Calculated properties

transition-state theory on rev-vdW-DF2//r2SCAN+rVV10 predicts that the reaction C6H4N3* + H2O → benzotriazole + OH* at a full inhibitor layer of benzotriazole (bound by benzotriazole + OH* → C6H4N3* + H2O; 2.1 per nm²) on amorphous SiO2 with 4.1×10¹⁴ OH/cm² (1.45 nm² cell, gas at 10 Pa) (remark: r2SCAN+rVV10 missed its lab check on layers' densities and losses; a higher saddle may lie on the way; one patch of a glass that a learned potential made; the slab has a lower form) has an Arrhenius activation energy referenced to the adsorbed state at 250 °C of 0.58 eV, a log10 of the first-order rate constant for reaction of the adsorbed species, in s⁻¹, at 250 °C of 7.1, a log10 kr (reverse reaction, kr in s⁻¹) at 250 °C of 3.1 and a log10 of the fraction of impinging molecules that react at 250 °C of -4.3.
transition-state theory on optB88-vdW//r2SCAN+rVV10 gives the reaction Cl* + BuSH → SBu* + HCl (BuSH = butanethiol) on β-Si3N4(0001) (surface coverage per nm²: 6.0 Cl, 6.0 NH) (1.50 nm² cell, gas at 10 Pa) (remark: r2SCAN+rVV10 missed its lab check on sticking probabilities) an Arrhenius activation energy referenced to the adsorbed state at 250 °C of 1.80 eV, a log10 of the first-order rate constant for reaction of the adsorbed species, in s⁻¹, at 250 °C of -6.5, a log10 kr (reverse reaction, kr in s⁻¹) at 250 °C of -3.3 and a log10 of the fraction of impinging molecules that react at 250 °C of -19.3.
transition-state theory on optB88-vdW//r2SCAN+rVV10 gives the reaction O-H* + Ru(EtCp)2 → O-Ru(EtCp)* + EtCpH (Ru(EtCp)2 = bis(ethylcyclopentadienyl)ruthenium) at a full inhibitor layer of ethanol (bound by EtOH + OH* → C2H5O* + H2O; 5.4 per nm²) on amorphous Al2O3 with 7.2×10¹⁴ OH/cm² (1.11 nm² cell, gas at 10 Pa) (remark: not checked against measurements; a higher saddle may lie on the way; from a constrained structure, not a true saddle; one patch of a glass that a learned potential made; the slab has a lower form; with estimated vibrations) an Arrhenius activation energy referenced to the adsorbed state at 250 °C of 4.35 eV, a log10 of the first-order rate constant for reaction of the adsorbed species, in s⁻¹, at 250 °C of -30.0 and a log10 of the fraction of impinging molecules that react at 250 °C of -39.7.